[PBEsol] Ba4In2AlGaO10 [Imm2] (remark: doubtful): hole mass (harmonic mean over directions) = 0.697 m_e
[HSE06] Rb2ZrF4Cl2 [C2/m]: lowest optical phonon at the zone centre (negative if imaginary) = 35.57 cm⁻¹